Q: What does binary-encounter-Bethe (BEB) theory on G0W0 levels//ωB97X-D3(BJ) give for gaseous Sb(SiH3) (name: (silyl)antimony) (remark: not checked against measurements)?
A: The total ionisation cross section σ<sub>ion</sub> for 70 eV electrons is 9.94 Å², the total ionisation cross section σ<sub>ion</sub> for 100 eV electrons is 8.92 Å², the total ionisation cross section σ<sub>ion</sub> for 200 eV electrons is 6.31 Å², the total ionisation cross section σ<sub>ion</sub> for 500 eV electrons is 3.39 Å² and the total ionisation cross section σ<sub>ion</sub> for 1000 eV electrons is 1.98 Å².

Q: What does binary-encounter-Bethe (BEB) theory on G0W0 levels//ωB97X-D3(BJ) give for gaseous NbBr3 (name: niobium tribromide) (remark: not checked against measurements)?
A: The total ionisation cross section σ<sub>ion</sub> for 70 eV electrons is 17.8 Å², the total ionisation cross section σ<sub>ion</sub> for 100 eV electrons is 16.7 Å², the total ionisation cross section σ<sub>ion</sub> for 200 eV electrons is 12.5 Å², the total ionisation cross section σ<sub>ion</sub> for 500 eV electrons is 7.05 Å² and the total ionisation cross section σ<sub>ion</sub> for 1000 eV electrons is 4.20 Å².

Task: estimate the binary-encounter-Bethe (BEB) theory on G0W0 levels//ωB97X-D3(BJ) result for gaseous BMe2(acac) (name: (acetylacetonato)dimethylborane) (remark: not checked against measurements).
Answer: total ionisation cross section σ<sub>ion</sub> for 70 eV electrons 23.9 Å², total ionisation cross section σ<sub>ion</sub> for 100 eV electrons 23.5 Å², total ionisation cross section σ<sub>ion</sub> for 200 eV electrons 18.8 Å², total ionisation cross section σ<sub>ion</sub> for 500 eV electrons 11.2 Å² and total ionisation cross section σ<sub>ion</sub> for 1000 eV electrons 6.78 Å²

Task: estimate the binary-encounter-Bethe (BEB) theory on G0W0 levels//ωB97X-D3(BJ) result for gaseous In(OH)2 (name: dihydroxoindium) (remark: not checked against measurements).
Answer: total ionisation cross section σ<sub>ion</sub> for 70 eV electrons 8.57 Å², total ionisation cross section σ<sub>ion</sub> for 100 eV electrons 8.68 Å², total ionisation cross section σ<sub>ion</sub> for 200 eV electrons 7.45 Å², total ionisation cross section σ<sub>ion</sub> for 500 eV electrons 4.72 Å² and total ionisation cross section σ<sub>ion</sub> for 1000 eV electrons 2.96 Å²

Q: What does binary-encounter-Bethe (BEB) theory on G0W0 levels//ωB97X-D3(BJ) give for gaseous tBuCHO (name: 2,2-dimethylpropanal) (remark: not checked against measurements)?
A: The total ionisation cross section σ<sub>ion</sub> for 70 eV electrons is 14.9 Å², the total ionisation cross section σ<sub>ion</sub> for 100 eV electrons is 14.6 Å², the total ionisation cross section σ<sub>ion</sub> for 200 eV electrons is 11.8 Å², the total ionisation cross section σ<sub>ion</sub> for 500 eV electrons is 6.99 Å² and the total ionisation cross section σ<sub>ion</sub> for 1000 eV electrons is 4.25 Å².

Q: What does binary-encounter-Bethe (BEB) theory on G0W0 levels//ωB97X-D3(BJ) give for gaseous Fe(C2Me2)(CO)3 (name: (2-butyne)tricarbonyliron) (remark: not checked against measurements)?
A: The total ionisation cross section σ<sub>ion</sub> for 70 eV electrons is 22.7 Å², the total ionisation cross section σ<sub>ion</sub> for 100 eV electrons is 23.0 Å², the total ionisation cross section σ<sub>ion</sub> for 200 eV electrons is 19.5 Å², the total ionisation cross section σ<sub>ion</sub> for 500 eV electrons is 12.2 Å² and the total ionisation cross section σ<sub>ion</sub> for 1000 eV electrons is 7.57 Å².

Task: estimate the binary-encounter-Bethe (BEB) theory on G0W0 levels//ωB97X-D3(BJ) result for gaseous Se(NHMe)2 (name: bis(methylamido)selenium) (remark: not checked against measurements).
Answer: total ionisation cross section σ<sub>ion</sub> for 70 eV electrons 15.8 Å², total ionisation cross section σ<sub>ion</sub> for 100 eV electrons 15.2 Å², total ionisation cross section σ<sub>ion</sub> for 200 eV electrons 11.9 Å², total ionisation cross section σ<sub>ion</sub> for 500 eV electrons 6.87 Å² and total ionisation cross section σ<sub>ion</sub> for 1000 eV electrons 4.14 Å²

Q: What does binary-encounter-Bethe (BEB) theory on G0W0 levels//ωB97X-D3(BJ) give for gaseous HfFCl2 (name: dichlorofluorohafnium) (remark: not checked against measurements)?
A: The total ionisation cross section σ<sub>ion</sub> for 70 eV electrons is 12.0 Å², the total ionisation cross section σ<sub>ion</sub> for 100 eV electrons is 11.7 Å², the total ionisation cross section σ<sub>ion</sub> for 200 eV electrons is 9.33 Å², the total ionisation cross section σ<sub>ion</sub> for 500 eV electrons is 5.52 Å² and the total ionisation cross section σ<sub>ion</sub> for 1000 eV electrons is 3.36 Å².

Task: estimate the binary-encounter-Bethe (BEB) theory on G0W0 levels//ωB97X-D3(BJ) result for gaseous CoCl2(AsH3) (name: (arsine)dichlorocobalt) (remark: not checked against measurements).
Answer: total ionisation cross section σ<sub>ion</sub> for 70 eV electrons 14.6 Å², total ionisation cross section σ<sub>ion</sub> for 100 eV electrons 14.4 Å², total ionisation cross section σ<sub>ion</sub> for 200 eV electrons 11.7 Å², total ionisation cross section σ<sub>ion</sub> for 500 eV electrons 7.14 Å² and total ionisation cross section σ<sub>ion</sub> for 1000 eV electrons 4.40 Å²

Task: estimate the binary-encounter-Bethe (BEB) theory on G0W0 levels//ωB97X-D3(BJ) result for gaseous SiCpF3 (name: (cyclopentadienyl)trifluorosilane) (remark: not checked against measurements).
Answer: total ionisation cross section σ<sub>ion</sub> for 70 eV electrons 16.6 Å², total ionisation cross section σ<sub>ion</sub> for 100 eV electrons 16.7 Å², total ionisation cross section σ<sub>ion</sub> for 200 eV electrons 13.9 Å², total ionisation cross section σ<sub>ion</sub> for 500 eV electrons 8.56 Å² and total ionisation cross section σ<sub>ion</sub> for 1000 eV electrons 5.29 Å²

Q: What does binary-encounter-Bethe (BEB) theory on G0W0 levels//ωB97X-D3(BJ) give for gaseous S(NH2)2 (name: diamidosulfur) (remark: not checked against measurements)?
A: The total ionisation cross section σ<sub>ion</sub> for 70 eV electrons is 9.56 Å², the total ionisation cross section σ<sub>ion</sub> for 100 eV electrons is 9.22 Å², the total ionisation cross section σ<sub>ion</sub> for 200 eV electrons is 7.24 Å², the total ionisation cross section σ<sub>ion</sub> for 500 eV electrons is 4.21 Å² and the total ionisation cross section σ<sub>ion</sub> for 1000 eV electrons is 2.54 Å².

Q: What does binary-encounter-Bethe (BEB) theory on G0W0 levels//ωB97X-D3(BJ) give for gaseous Ir(CO)(NO) (name: carbonyl(nitrosyl)iridium) (remark: not checked against measurements)?
A: The total ionisation cross section σ<sub>ion</sub> for 70 eV electrons is 13.1 Å², the total ionisation cross section σ<sub>ion</sub> for 100 eV electrons is 13.0 Å², the total ionisation cross section σ<sub>ion</sub> for 200 eV electrons is 10.8 Å², the total ionisation cross section σ<sub>ion</sub> for 500 eV electrons is 6.59 Å² and the total ionisation cross section σ<sub>ion</sub> for 1000 eV electrons is 4.06 Å².

Q: What does binary-encounter-Bethe (BEB) theory on Hartree-Fock orbitals with an ωB97M-V threshold give for gaseous Mn(CF3)(CO)4 (name: tetracarbonyl(trifluoromethyl)manganese) (remark: not checked against measurements)?
A: The total ionisation cross section σ<sub>ion</sub> for 70 eV electrons is 15.7 Å², the total ionisation cross section σ<sub>ion</sub> for 100 eV electrons is 16.8 Å², the total ionisation cross section σ<sub>ion</sub> for 200 eV electrons is 15.4 Å², the total ionisation cross section σ<sub>ion</sub> for 500 eV electrons is 10.1 Å² and the total ionisation cross section σ<sub>ion</sub> for 1000 eV electrons is 6.46 Å².

Task: estimate the binary-encounter-Bethe (BEB) theory on G0W0 levels//ωB97X-D3(BJ) result for gaseous InMe3(thf) (name: trimethyl(tetrahydrofuran)indium) (remark: not checked against measurements).
Answer: total ionisation cross section σ<sub>ion</sub> for 70 eV electrons 27.5 Å², total ionisation cross section σ<sub>ion</sub> for 100 eV electrons 26.8 Å², total ionisation cross section σ<sub>ion</sub> for 200 eV electrons 21.5 Å², total ionisation cross section σ<sub>ion</sub> for 500 eV electrons 12.7 Å² and total ionisation cross section σ<sub>ion</sub> for 1000 eV electrons 7.78 Å²

Task: estimate the binary-encounter-Bethe (BEB) theory on G0W0 levels//ωB97X-D3(BJ) result for gaseous MnEt(CO)5 (name: pentacarbonyl(ethyl)manganese) (remark: not checked against measurements).
Answer: total ionisation cross section σ<sub>ion</sub> for 70 eV electrons 24.5 Å², total ionisation cross section σ<sub>ion</sub> for 100 eV electrons 24.9 Å², total ionisation cross section σ<sub>ion</sub> for 200 eV electrons 21.2 Å², total ionisation cross section σ<sub>ion</sub> for 500 eV electrons 13.2 Å² and total ionisation cross section σ<sub>ion</sub> for 1000 eV electrons 8.21 Å²

Task: estimate the binary-encounter-Bethe (BEB) theory on G0W0 levels//ωB97X-D3(BJ) result for gaseous InCl2(dmp) (name: dichloro(3-dimethylaminopropyl)indium) (remark: not checked against measurements).
Answer: total ionisation cross section σ<sub>ion</sub> for 70 eV electrons 27.5 Å², total ionisation cross section σ<sub>ion</sub> for 100 eV electrons 26.7 Å², total ionisation cross section σ<sub>ion</sub> for 200 eV electrons 21.2 Å², total ionisation cross section σ<sub>ion</sub> for 500 eV electrons 12.5 Å² and total ionisation cross section σ<sub>ion</sub> for 1000 eV electrons 7.63 Å²

Q: What does binary-encounter-Bethe (BEB) theory on G0W0 levels//ωB97X-D3(BJ) give for gaseous FeCpCl(CO)2 (name: dicarbonylchloro(cyclopentadienyl)iron) (remark: not checked against measurements)?
A: The total ionisation cross section σ<sub>ion</sub> for 70 eV electrons is 24.0 Å², the total ionisation cross section σ<sub>ion</sub> for 100 eV electrons is 24.2 Å², the total ionisation cross section σ<sub>ion</sub> for 200 eV electrons is 20.3 Å², the total ionisation cross section σ<sub>ion</sub> for 500 eV electrons is 12.5 Å² and the total ionisation cross section σ<sub>ion</sub> for 1000 eV electrons is 7.73 Å².

Q: What does binary-encounter-Bethe (BEB) theory on G0W0 levels//ωB97X-D3(BJ) give for gaseous Mg(NHMe)2 (name: bis(methylamido)magnesium) (remark: not checked against measurements)?
A: The total ionisation cross section σ<sub>ion</sub> for 70 eV electrons is 15.1 Å², the total ionisation cross section σ<sub>ion</sub> for 100 eV electrons is 14.5 Å², the total ionisation cross section σ<sub>ion</sub> for 200 eV electrons is 11.2 Å², the total ionisation cross section σ<sub>ion</sub> for 500 eV electrons is 6.49 Å² and the total ionisation cross section σ<sub>ion</sub> for 1000 eV electrons is 3.90 Å².